Task: estimate the r²SCAN+rVV10 result for a two-dimensional crystal of Pb₂CaO₂Cl₂ in C2/m, monoclinic (2 layers thick).
Answer: mean distance to the nearest neighbour 2.395 Å, height between the outermost atoms 10.19 Å and mean spacing of the layers 6.418 Å

Q: What does r²SCAN give for the (001) surface of Ti5Ru6Sb in Immm (13.0 Å film)?
A: The mean distance to the nearest neighbour is 2.604 Å, the distance between the film's outermost nuclei is 11.12 Å and the shortest distance between two atoms is 2.491 Å.

Task: estimate the HSE06 result for the (112̄0) surface plane of Ca₃SeC₃ in P6̄m2, hexagonal (6.1 Å thick film).
Answer: mean distance to the nearest neighbour 2.022 Å, distance between the film's outermost nuclei 4.357 Å and shortest distance between two atoms 1.323 Å

Q: What does r²SCAN give for the (010) surface plane of Cu₇Ni₃ in C2/m, monoclinic (5.3 Å thick film)?
A: The mean distance to the nearest neighbour is 2.460 Å, the distance between the film's outermost nuclei is 3.582 Å and the shortest distance between two atoms is 2.435 Å.